First-principles data

GGA-PBEsol run on Mg2PbZn2Te5 (space group #160) finished: hole mass (harmonic mean over directions) = 0.765 m_e
rVV10 run on C4Se6 (space group P21/c) finished: hole mass (harmonic mean over directions) = 1.194 m_e